Simulation summary

r2SCAN on r2SCAN+rVV10 geometries predicts that an O atom (in C5H14OSbSiTe; bonded to C and Sb; accepting an H bond from O) of the adsorbed product of the step O-Sb(OEt)2* + Te(SiMe3)2 → O-Sb(OEt)(Te(SiMe3))* + SiMe3(OEt) (earlier: Sb(OEt)3 binds at O-H and loses OEt as EtOH) on silanol-terminated SiO2 (α-cristobalite, (101) face) with 4.9 single ≡Si–OH sites per nm² (coverage 0.61 per nm²) (remark: the product may have lower forms; less sure, as electrons probably drifted into a level that the hole pulls down) has a Bader charge on core-ionised O, counting the hole's positive charge of -0.71 e and a screening electrons gained by the adsorbate with the core hole (Bader count, which overstates charge transfer) of 0.13.
HSE06 predicts that Si on B's site next to a vacancy of N in BN (space group F-43m) (charge +1, spin 1/2, about Cs symmetry, nucleus: B with 4 N at 1.56 to 1.57 Å, 2.49 Å from the atom with the most spin, mean of 2 alike) (remark: in a test radical the isotropic part was over 25% off the all-electron value) has a principal ¹¹B hyperfine coupling constant of smallest magnitude of 6.81 MHz, a middle ¹¹B hyperfine tensor eigenvalue (ordered by magnitude) of 7.14 MHz, a ¹¹B hyperfine tensor eigenvalue of largest magnitude of 11.0 MHz and a part of the ¹¹B hyperfine constant a_iso due to core-electron spin polarization of -1.04 MHz.
DD-PBE0 on HSE06 geometries gives a Mg-for-In substitution complexed with a P-on-In antisite in indium phosphide (InP) (charge 0, spin 1/2, about C1 symmetry, nucleus: P with 3 In at 2.56 to 2.57 Å and 1 P at 2.64 Å, with the most spin) (remark: the isotropic part lacks core polarization) an isotropic hfcc a(³¹P) of 690 MHz and a ³¹P anisotropic hyperfine coupling constant b (A∥ = a + 2b) of 101 MHz.
r2SCAN+rVV10 predicts that perovskite SrTiO3:Ba (4 Ba_Sr per 8 f.u.) (one quasi-random cell, (111) film at -2% biaxial strain, space group Cc) (remark: not checked against measurements; for one orientation of the dopants) has an effective coordination number (ECN) of barium of 11.9, a maximum atomic displacement of Ba relative to its ideal position of 0.05 Å, a mean titanium–ligand distance of 1.947 Å, a smallest nearest-neighbor distance around Ti of 1.882 Å, an effective coordination number (ECN) of titanium of 5.8 and a maximum atomic displacement of Ti relative to its ideal position of 0.10 Å.
PBEsol ΔSCF on r2SCAN geometries predicts that a Ta-for-Cd substitution in cadmium telluride (CdTe) (charge +3, atom: Te with 1 Ta at 2.64 Å and 3 Cd at 3.08 Å, 2.6 Å from the defect) (remark: such values missed their lab check, which had only other elements; less sure, as charge may have moved towards the hole) has a Te 3d binding energy shift with respect to the pristine bulk of 1.02 eV.
PBEsol on r2SCAN+rVV10 geometries gives a short-circuit capacitor model of (001) Hf0.5Zr0.5O2 in the monoclinic P21/c structure, contacted on both sides by TaN(111) with Ta termination (8 cation planes thick, ordered alloy, clamped to the polar phase's lattice, twofold axis a along the polar phase's long axis, rock-salt TaN strained to fit the film, abrupt single-domain model) (remark: not checked against measurements; an electrode reconstructed in the reference capacitor) an E − E_polar for the same capacitor stack of -41 meV per formula unit.
optB88-vdW//rev-vdW-DF2 gives the reaction Ru(chd)(CO)3* → Ru(CO)3* + chd* on Ru(0001) precovered with 7.5 CO per nm² (1.59 nm² cell, chd: 1,3-cyclohexadiene) (remark: the same calculation in rev-vdW-DF2 missed its lab check on clean surfaces' barriers; the barrier may be too high, as the path starts above the reactants' lowest state; the path may rise further; only an estimate, as no saddle converged) an activation energy from the adsorbed reactant of 2.54 eV and a saddle-point energy with respect to the gaseous reactant of -0.49 eV.
harmonic transition-state theory on rev-vdW-DF2 gives the reaction Ru(tmm)(CO)3* → Ru(CH2C(CH)CH2)(CO)3* + H* on Al-terminated RuAl(100) precovered with 22.3 Ru per nm² (1.61 nm² cell, tmm: trimethylenemethane) (remark: this method missed its lab check on clean surfaces' barriers; the program warned about an electronic state; the search may have missed a lower arrangement of the layer; may be too fast, as any rise to the separated fragments isn't counted) a log₁₀ of the surface reaction probability per collision from the gas phase at 300 °C of 0.0.
HSE06 on r2SCAN geometries gives a Zn atom (bonded to 4 O; 3.33 Å from the defect) at an O vacancy (charge +2; the missing O was bonded to 2 Ga and 1 Zn; nearest metals Ga at 1.6 Å, Ga at 2.0 Å, Zn at 2.4 Å, Ga at 3.3 Å and Zn at 3.3 Å) in amorphous In-Ga-Zn oxide (In:Ga:Zn = 1:3:6) (remark: such values missed their lab check; a learned potential made the glass; includes a lasting rearrangement of the glass) a ⁶⁷Zn NMR quadrupolar coupling parameter C_Q of 39.8 MHz.
DD-PBE0 on HSE06 geometries gives vanadium (V, which isn't a vacancy) on Hf's site in HfSiO4 (space group I41/amd) (charge -1, spin 1, about Cs symmetry, nucleus: Hf with 8 O at 2.10 to 2.29 Å, 3.52 Å from the atom with the most spin) a net spin within the atom's Voronoi cell of 0.002 electrons.
LAK on r2SCAN geometries predicts that a Zn atom (bonded to 4 O; 3.37 Å from the defect) at interstitial H (charge -1; as H on metal; nearest metals Zn at 1.6 Å, Zn at 2.4 Å, Zn at 2.4 Å, Zn at 2.7 Å and Zn at 3.2 Å) in amorphous ternary oxide containing indium and zinc in a mole ratio of 1 to 3 (remark: such values missed their lab check; a learned potential made the glass; usually not the lowest form at this charge; includes a lasting rearrangement of the glass) has a ⁶⁷Zn NMR quadrupolar coupling parameter C_Q of -12.3 MHz.
LAK on r2SCAN geometries predicts that an O atom (bonded to 3 In and 1 Zn; 3.13 Å from the defect) at interstitial H (charge +1; as a hydroxyl; nearest metals Zn at 2.3 Å, Zn at 2.5 Å, Zn at 2.5 Å, Zn at 2.6 Å and Ga at 2.8 Å) in amorphous 2:1:3 indium-gallium-zinc oxide (remark: such values missed their lab check; a learned potential made the glass) has a ¹⁷O quadrupolar coupling constant C_Q of 3.42 MHz.
HSE06 on r2SCAN geometries gives an O atom (bonded to 1 In and 2 Ga; 3.22 Å from the defect) at an O vacancy (charge 0; the missing O was bonded to 2 Ga and 1 Zn; nearest metals Ga at 0.9 Å, Ga at 2.0 Å, Zn at 2.2 Å, Zn at 2.9 Å and Ga at 3.2 Å) in amorphous 2:3:1 indium-gallium-zinc oxide (remark: such values missed their lab check; a learned potential made the glass; includes a lasting rearrangement of the glass) a ¹⁷O quadrupolar coupling constant C_Q of 5.48 MHz.
r2SCAN predicts that a B-for-C substitution complexed with a B-for-Si substitution in 3C-silicon carbide (space group No. 216) (3C polytype, charge +1, C3v symmetry, local vibrational mode: the highest of 2, degenerate, in a phonon gap) (remark: its lab check passed, but had no case like this; a nearby empty level may soften the modes too much; may depend on the cell's size and k-points) has an isotopic shift of the harmonic frequency on replacing both ¹¹B atoms of the defect with ¹⁰B of 5.8 cm⁻¹.
PW6B95-D3(BJ)//ωB97X-D3(BJ) gives the gas-phase formation of AlH3 and HF from AlH2F and H2 by protonolysis an enthalpy change from reactants to products at 298 K of 178.0 kJ mol⁻¹.
PBEsol ΔSCF on HSE06 geometries gives an As atom (bonded to 1 H at 1.51 Å, 1 Al at 2.45 Å, 1 Ga at 2.53 Å and 1 In at 2.66 Å; bonded to the added H; 1.4 Å into the In0.5Ga0.5As from the interface) at a regular As-As bond with added 2 H (charge +2; 1.1 Å into the In0.5Ga0.5As from the interface) in a stack of Al2O3 on As-terminated In0.5Ga0.5As(001) (remark: atoms' shifts narrowly missed their lab check; one small model of the interface; the alloy is an ordered stand-in; atoms move off their sites) a ΔE_B(As 3d) relative to the same atom in the defect-free system of 0.67 eV, an initial-state As 3d binding energy shift relative to the same atom in the defect-free structure of 0.39 eV and a final-state term of ΔE_B(As 3d) relative to the same atom in the defect-free model of 0.28 eV.
HSE06 predicts that substitutional F at the O site in amorphous InGaZnO4 (at an O site originally bonded to Ga at 1.82 Å, Zn at 2.01 Å, In at 2.11 Å) (remark: a learned potential made the glass; not checked against measurements; one site in one model; one of its charges may have a lower form; the ion has left its site, so it's more like an interstitial near a neutral vacancy; includes a lasting rearrangement of the glass) has an E_c − ε(−1/+1) of -0.40 eV.
RPBE//rev-vdW-DF2 gives AlCl3F(ads) → AlCl3(ads) + F(ads) on Al-terminated Al3Ta(110) at an F precoverage of 8.6 nm⁻² (1.4 nm² cell) (remark: the surface itself rearranges; an adsorbed state may be short-lived; only an estimate, as no saddle converged) an activation energy from the adsorbed reactant of 1.81 eV.
ωB97X-D3(BJ) predicts that the transition state of the gas-phase protolysis Ta(NH2)Br4 + NH3 → Ta(NH2)2Br3 + HBr (singlet path, step 1 of 2) has a scissile Ta–Br bond distance of 3.75 Å, a MBO(Ta–Br) for the bond broken during the reaction of 0.19, a scissile H–N bond distance of 1.05 Å, a MBO(H–N) for the bond broken during the reaction of 0.85, a distance between the Ta and N atoms that become bonded in the reaction of 2.25 Å and a Ta-N Mayer bond order (bond formed by the reaction) of 0.57.
r2SCAN+rVV10 predicts that the reaction Al* + DME(g) → Al(DME)* (DME = 1,2-dimethoxyethane) at a top Al atom (originally bonded to 5 F) on α-AlF3(01-12) at its fivefold site (1.92 nm² cell) (remark: not checked against measurements) has a ΔE of ligand uptake of -2.75 eV.
r2SCAN ΔSCF on r2SCAN+rVV10 geometries predicts that an O atom (bonded to H and C, and to La of the surface; donating an H bond to O) of intact adsorbed acetylacetone (enol) on unfunctionalized (0001) face of hexagonal La2O3 (coverage 0.83 per nm²) (remark: its lab check passed, but had no case like this; the substrate's O line converged slowly; at best metastable, as a reacted form is lower) has a ΔBE_initial(O 1s) vs. substrate peak of 1.90 eV.
optB86b-vdW on r2SCAN geometries predicts that vacancy-mediated Al diffusion in tantalum nitride (TaN) (space group No. 189) (on Ta's site, paired with a vacancy of Ta, rich limits set by the pure elements or spontaneous vacancies, ignoring other compounds) (remark: the same calculation in r2SCAN missed its lab check; may not be converged with the cell's size; diffusion in real samples may be far faster) has a diffusion activation energy at the equilibrium vacancy concentration under Ta-rich conditions of 6.83 eV and a diffusion activation energy at the equilibrium vacancy concentration under N-rich conditions of 4.15 eV.
optB88-vdW//rev-vdW-DF2 gives the reaction Si3H8* → SiH3SiH2SiH2* + H* on Si-terminated MnP-type RhSi(011) (axes b < a < c) precovered with 8.8 Cl per nm² (1.58 nm² cell) (remark: the same calculation in rev-vdW-DF2 missed its lab check on clean surfaces' barriers; the barrier may be too low, as DFT didn't follow the whole path) an activation energy from the adsorbed reactant of 0.05 eV, a reverse activation barrier from the separately adsorbed products of 1.25 eV and a saddle-point energy with respect to the gaseous reactant of -0.51 eV.
r2SCAN-D4//ωB97X-D3(BJ) predicts that the gas-phase dissociative ionization e⁻ + Te(OH)(OtBu) → Te(OH) + OtBu⁺ (rearranged) + 2 e⁻ (remark: not checked against measurements) has a thermochemical reaction threshold ΔE(0 K) of 8.24 eV.
DD-r2SCAN gives interstitial O in β-Ga2O3 (space group C2/m) (net spin 0 μB at charge 0 and 1 μB at charge -1, in a metastable form at charge 0) (remark: a lower electronic state was found; one charge is never the lowest (negative U); one vibration describes it poorly; other motions may carry the capture; the host also self-traps holes; from an extrapolated curve; such barriers missed their lab check, and real ones can be far lower) a Marcus barrier for hole capture in charge state -1 of 0.00 eV.
PBEsol ΔSCF on r2SCAN+rVV10 geometries predicts that a Cl atom (in Cl5W; bonded to W; Cl-W 2.27 Å; one of 2 alike) of reacted WCl6 (split into Cl5W (on Co and Si) and Cl (on Si)) on (111)-oriented CoSi2 with a bare surface ending in the atomic planes Si, Co, Si (coverage 0.91 per nm²) (remark: not checked against measurements; other products may be lower) has a ΔBE(Cl 2p3/2) vs. Cl bonded to W in WCl6(g) (adsorbate-free surface work function Φ added) of -2.35 eV.
r2SCAN+rVV10 gives the etch reaction SrF2(s) + NH3(g) → SrF2(NH3)(g) of bulk solid SrF2 (space group Fm-3m) an energy change of the overall reaction per etched atom of 3.77 eV.
RPBE on r2SCAN geometries predicts that an additional potassium atom in the amorphous Cu50Ta50 matrix (relaxed from the largest voids, mean over sites) (remark: the same calculation in r2SCAN missed its lab check; a learned potential made the glass; single hops understate the barrier to diffusion) has an E_m of the easiest single hop of 1.32 eV.
PBEsol gives the antipolar Pbca phase of Hf0.75Zr0.25O2 with Sc substituted on 6.25% of the cation sites and 1.56% of the O sites vacant for charge compensation (stress-free, one quasi-random Hf23Zr7Sc2O63 cell) (remark: not checked against measurements) a smallest of the three pseudocubic lattice parameters of 4.999 Å, an intermediate pseudocubic lattice parameter of 5.063 Å and a max(a_pc, b_pc, c_pc) of 5.218 Å.
r2SCAN+rVV10//rev-vdW-DF2 predicts that the reaction MoCp2Cl2* → Mo(cyclo[CCHCHCHCH])CpCl2* + H* on Mo(110) precovered with 9.1 NH per nm² (1.75 nm² cell) (remark: the same calculation in rev-vdW-DF2 missed its lab check on clean surfaces' barriers; the layer has a lower arrangement that the search missed; the layer rearranges into a higher form than its reference, and a lower one may exist; the barrier may be too low, as DFT didn't follow the whole path; any barrier to entering the layer is left out) has a saddle-point energy with respect to the gaseous reactant of -1.64 eV.
r2SCAN+rVV10 predicts that the reaction Si-Si + CH3OH → Si-OCH3 + H-Si of one molecule with one Si-Si bond in amorphous hydrogenated silicon with 10 at.% hydrogen content (simulated as H12Si108) (at one 2.38 Å bond picked as typical, with the attacked Si bonded to 4 Si, and the leaving Si to 4 Si at angles of 96°, 110° and 131° to the bond) (remark: barely checked against measurements; a learned potential made the glass; other bonds change too; probably about 0.2 eV too low, to judge by coupled cluster on molecules; the highest of 2 saddles) has a reaction barrier measured from the molecule's most stable state beside the bond of 2.97 eV.
RPBE on rescaled r2SCAN geometries gives an unsupported 2.98-nm-thick nanosheet with (001) faces, made of titanium disilicide (TiSi2) (space group No. 70) (with a the shortest axis and c the longest, 14 atomic layers, with 5.1 N atoms/nm² adsorbed in an ordered layer on the top face) (remark: not checked against measurements) an adsorption energy per N atom relative to ½ N2 (negative = bound, no ZPE) of -1.03 eV.